Computed values

[HSE06 ΔSCF on r²SCAN+rVV10 geometries] α-cristobalite SiO2(101) surface with 4.9 single silanol groups per nm², C atom (in a molecule with no bond to the surface; bonded to 3 H and C; one of 6 alike) of intact adsorbed SiH2(NHtBu)2, adsorbed at an areal density of 0.61/nm² (remark: not checked against measurements): core-level C 1s binding-energy shift (relative to C bonded to 3 H and C in gaseous SiH2(NHtBu)2) = 0.24 eV